Si on Hf's site near the interface of amorphous HfO2 on amorphous In3GaZn2O8, 2.5 Å into the amorphous HfO2 from interface 1, at a site bonded to 8 O | HSE06 (remark: one site in one model; involves a charge at which the stack's own anions bond to each other; not converged with the cell's size; this method missed its lab check; includes rebonding) | ΔQ (+2/0): 17.9 amu^½ Å
α-cristobalite SiO$_{2}$(101) with 4.9 Q³ silanols/nm², C atom (in C7H17HfN2O2; bonded to 3 H and C; one of 2 alike) of the adsorbed product of the step O-Hf(NEtMe)3* + HCOOH → O-Hf(NEtMe)2(O2CH)* + HNEtMe (earlier: Hf(NEtMe)4 binds at O-H and loses NEtMe as HNEtMe), adsorbed at a surface density of 0.61 × 10¹⁴ per cm² | r²SCAN+rVV10 (remark: the product may have lower forms) | internuclear distance of the carbon-hydrogen bond: 1.09 Å | carbon–carbon bond length: 1.52 Å | height above the topmost non-hydrogen atom of the adsorbate-free surface: 1.5 Å
Sn-doped cubic BN (F-43m) with 3.12% of the B sites substituted (2.7×10²¹ cm⁻³), periodically repeated neutral dopants, lattice constants fixed at the undoped r2SCAN values, no SOC | LAK on r²SCAN geometries (remark: the same calculation in HSE06 missed its lab check) | calculated doping-induced band gap change between the host-like band edges: -0.249 eV
atomic I on Al–Rh-terminated RhAl(110) in the presence of 4.9 preadsorbed I per nm², periodic surface cell of 1.01 square nanometres | rev-vdW-DF2 | Bader charge on the adsorbate (net): -0.41 e | adsorption-induced work function change: 0.12 eV | upper end of the adsorbate's harmonic vibrational spectrum: 114 1/cm
zinc blende ZnS (F-43m), Ag–Na defect pair (Ag$_{Zn}$–Na$_{Zn}$), ground-state configuration in each charge state | HSE06 (remark: not checked against measurements) | V$_{rel}$ (q = 0): 22.2 Å^3 | (dE_f/dε_∥)_min over orientations, (001) biaxial strain, tension positive, q = 0: -127 meV/% | upper bound over defect orientations of the formation energy change per unit tensile biaxial strain in the (001) plane, defect charge 0: -4 meV/% | dE_f/dε for uniaxial stress ∥ [110] (ε > 0 in tension, q = 0, min. over orientations): -78 meV/% | highest slope of formation energy vs. tensile strain among defect orientations, uniaxial stress along [110], charge 0: 41 meV/%
O-deficient site (V_O) with added S close to the a-HfO$_{2}$/a-InGaZnO$_{4}$ interface, within non-crystalline InGaZnO$_{4}$, 0.8 Å from interface no. 1 | HSE06 (remark: one site in one model; shallow levels aren't counted; the passivant doesn't stay bonded at the defect; includes a wider rearrangement of the stack; a more oxidized form may be more stable) | stable charge state q at E$_{F}$ = E$_{V}$ (amorphous InGaZnO$_{4}$): 6 e
monoclinic hafnium(IV) oxide, vacancy–H defect pair (Va$_{Hf}$–H$_{i}$), spin magnetic moments of 1 and 0 μB in charge states 0 and -1, respectively | HISS (remark: this method missed its lab check) | acceptor ionization energy (0/1-): 2.25 eV | trap depth E$_{c}$ − E$_{t}$ (0/1-): 4.32 eV
4-atom bismuth cluster supported on clean CoSi$_{2}$(111) with Si-Co-Si trilayer termination, minimum-energy piled-up or vertical arrangement | r²SCAN+rVV10 | shortest Bi-Bi bond length in the cluster: 3.09 Å | nearest-neighbor distance to a surface Co atom: 2.71 Å | total Bader charge of the cluster: 0.51 e | cluster-projected net spin moment, Hirshfeld scheme: 0.0 μB | cluster–substrate binding energy excluding the relaxation of the detached cluster (positive = bound): 8.59 eV
bare (111)-oriented iridium surface, Cl atom (bonded to 3 Ir of the surface) of the adsorbed product of the step TiCl4 → TiCl3* + Cl*, adsorbed at a surface density of 0.98 × 10¹⁴ per cm² | r²SCAN ΔSCF on r²SCAN+rVV10 geometries (remark: not checked against measurements; the product may have lower forms) | ΔBE(Cl 2p3/2) vs. Cl bonded to Ti in TiCl$_{4}$(g) (adsorbate-free surface work function Φ added): -1.73 eV | Cl 2p3/2 BE shift, initial-state part (adsorbate-free surface WF added, reference: Cl bonded to Ti in gas-phase TiCl$_{4}$): 1.38 eV | Cl 2p3/2 BE shift due to final-state effects, referenced to Cl bound to Ti in TiCl$_{4}$ vapor (WF of the adsorbate-free surface added to the BE): -3.11 eV
monoclinic (P21/c) ZrO2 with Ta on 6.25% of the cation sites and N on 3.12% of the anion sites, stress-free, one quasi-random Zr30Ta2O62N2 cell | HSE06 on r²SCAN+rVV10 geometries (remark: not checked against measurements) | calculated bandgap energy (counting any defect levels): 4.7 eV
diffusion of the Al vacancy along the coincidence interface of Al3Sc(111) with N-terminated wurtzite AlN(000-1), matched at 4:13 surface cells, rotated by 13.9°, AlN strained by 3.2% and 3.2% | r2SCAN (remark: this method missed its lab check; an idealized interface) | segregation energy relative to the same defect in bulk Al$_{3}$Sc (negative = favourable): -0.74 eV
zero-bias junction of FE Hf$_{0.5}$Zr$_{0.5}$O$_{2}$(001) (Pca2_1) with N-terminated TiN(111) on both sides, 8 cation planes thick, ordered alloy, rock-salt TiN strained to fit the film, abrupt single-domain model, polarization counted from cubic fluorite, with 1/2 O added and 1/2 H added for each outermost cation at its top interface, polarized toward the top interface | RPBE on r²SCAN+rVV10 geometries (remark: not checked against measurements; an electrode reconstructed; an electrode reconstructed in the reference capacitor; includes any change in the interface's reconstruction) | energy of OH addition to the stoichiometric interface with respect to O$_{2}$ and H$_{2}$ at 0 K, uncorrected: -3.81 eV per OH added